Simulation summary

DFT (r2SCAN) gives Zr2CoGe2 (C2/m, monoclinic) a closest atom–atom distance of 2.299 Å. MACE-MPA-0+D3(BJ) (machine-learned potential) predicts that an Y-on-Sc substitution in Sc3IrO6 (R-3, rhombohedral) (1/12 substitution) has a substitution energy of 0.11 eV. vdW-DF-C09 gives a neutral vacant La site (next to 3 Pd and 4 Pt) in La4PtPd3 (Pmm2, orthorhombic) (supercell of 32 atoms) an electronic DOS in a window of about ±0.4 eV centered on the Fermi energy of 0.739 states/eV per atom. DFT-PBEsol gives the (110) surface of BaSr2Zn (P4mm) (5.7 Å film) an E_surf of 0.42 J m-2. DFT-PBEsol gives the (100) surface of Ir2NiO6 (P42/mnm) (8.9 Å film) an electronic DOS in a window of about ±0.2 eV centered on the Fermi energy of 0.663 states/eV per atom, a near-E_F spin polarization of -7.95 % and a largest local spin magnetic moment μ_spin of 0.858 Bohr magnetons. hybrid DFT (HSE06) gives the (11-20) surface of Sc2SbTe (R-3m) (4.1 Å film) an electronic DOS in a window of about ±0.2 eV centered on the Fermi energy of 0.646 states/eV per atom. SevenNet-0 (machine-learned potential) gives the wolframite-type NiMoO4 (001) surface (7.3 Å thick film) (remark: not the ground state) an E_surf of 0.84 J m-2. HSE12s gives the Nb2NiGe2 (100) surface (C2/m, monoclinic) (17.1 Å thick film) a work function Φ of 4.28 eV. DFT-PBEsol gives the Ta3TiC2Sn2 (11-20) surface (P3m1, trigonal) (8.0 Å thick film) an E_surf of 2.25 J m-2. DFT-PBEsol gives Cs2BaSn2S4 (C2/m) a bulk elastic modulus of 22 GPa. DFT-PBEsol gives a neutral vacant La site in LaCoZn (P31m, trigonal) (27-atom simulation cell, with respect to the elemental phases) a defect formation energy of 3.72 eV. DFT (r2SCAN) gives a Se-on-O substitution (6-fold site) in SrCu2O3 (Cmmm, orthorhombic) (1/18 substitution) a cell parameter a of 3.963 Å, a unit-cell edge length b of 11.70 Å, a unit-cell parameter c of 3.635 Å, an avg. dopant–NN distance (2 neighbors) of 2.222 Å and a per-atom volume change ΔV/V_0 of 6.534 %. DFT-PBEsol gives a Ge-on-Al substitution in BiAlB2O6 (C2, monoclinic) (1/4 substitution) a net spin magnetization integrated over the cell of 1 Bohr magnetons and a largest local spin magnetic moment μ_spin of 0.178 Bohr magnetons. HSE12s gives the Zr3W3N4 (100) surface (C2, monoclinic) (15.7 Å thick film) an electronic DOS in a window of about ±0.2 eV centered on the Fermi energy of 0.372 states/eV per atom. PBEsol+DMFT gives neutral Se on the Cr site in Cr4GeSe8 (F-43m, cubic) (supercell of 26 atoms) a largest persistent d-electron local moment in the paramagnet of 3.191 Bohr magnetons and a highest instantaneous on-site magnetic moment of the d electrons of 3.419 Bohr magnetons. PET-OMat-S (machine-learned potential) predicts that a neutral vacant As site (site 3 of 4) in In3Al4As4Sb3 (P1, triclinic) (42-atom simulation cell, with respect to the elemental phases) has a defect formation energy of 2.42 eV. MACE-MPA-0 (machine-learned potential) gives the Y2ZrSb3 (110) surface (I4/mmm, tetragonal) (12.0 Å thick film) an E_surf of 0.45 J m-2. DFT-PBEsol gives a Mn-on-Cr substitution in Y2CrFe (R3m, rhombohedral) (1/7 substitution) an electronic DOS in a window of about ±0.4 eV centered on the Fermi energy of 1.127 states/eV per atom. r²SCAN+SOC gives the K2LaReN4 (100) surface (I-4, tetragonal) (9.1 Å thick film) (remark: doubtful: it includes the strain energy of another functional's geometry) an E_surf of 0.54 J m-2. DFT (r2SCAN) gives the Sc5Co2 (110) surface (C2/c, monoclinic) (10.8 Å thick film) a nearest-neighbor distance averaged over all atoms of 2.455 Å, a height difference between the highest and lowest nuclei in the film of 9.752 Å and a closest atom–atom distance of 2.315 Å. r²SCAN+D3(BJ) predicts that Mo2Se3Te (Pm) has a cell parameter a of 6.094 Å, a unit-cell edge length b of 3.319 Å and a unit-cell parameter c of 6.625 Å. hybrid DFT (HSE06) gives the (100) surface of BaAl2Te4 (P4/nbm) (8.4 Å film) a calculated band gap of 2.94 eV. DFT (r2SCAN) gives Zr3PdPtNiAl3 (P-6) a cell volume per atom of 17.1 A^3/atom. hybrid DFT (HSE06) predicts that neutral Ru on the Nb site in NbRuGe (P-6m2, hexagonal) (supercell of 36 atoms) has an electronic DOS in a window of about ±0.4 eV centered on the Fermi energy of 0.378 states/eV per atom. rMS-RPBEl gives the Li2MgIn (110) surface (Fm-3m, cubic) (14.1 Å thick film) (remark: doubtful: it includes the strain energy of another functional's geometry) an E_surf of 0.67 J m-2. r²SCAN+SOC gives Sc3AgZn8 (P3m1, trigonal) an electronic DOS in a window of about ±0.4 eV centered on the Fermi energy of 0.529 states/eV per atom. hybrid DFT (HSE06) gives a Cl-on-F substitution (site 3 of 4) in NaVF4 (P21/c, monoclinic) (1/32 substitution) (remark: doubtful: it includes the strain energy of another functional's geometry) a substitution energy of 2.75 eV. hybrid DFT (HSE06) predicts that an I-on-S substitution in BaCu3S3 (R-3, rhombohedral) (1/12 substitution) (remark: doubtful: the average over energy may be far from the value at the Fermi level itself, and can even change the other way) has an electronic DOS in a window of about ±0.4 eV centered on the Fermi energy of 0.397 states/eV per atom. hybrid DFT (HSE06) predicts that a Ge-on-Pd substitution (site 1 of 2) in alpha-NbPd3 (doped with 6.67% germanium) has an electronic DOS in a window of about ±0.4 eV centered on the Fermi energy of 0.419 states/eV per atom. PET-MAD-S 1.6 (machine-learned potential) predicts that neutral Ag on the Pt site in ScPt2Ag (I4/mmm, tetragonal) (32-atom simulation cell, with respect to the elemental phases) has a defect formation energy of 1.18 eV. DFT (r2SCAN) gives a Ba-on-Sr substitution in SrIrRh2Ga4 (R-3m, rhombohedral) (1/4 substitution) a substitution energy of 0.21 eV. DFT (r2SCAN) predicts that Fe3In2Si3 (P-1, triclinic) has a cell volume per atom of 13.9 A^3/atom.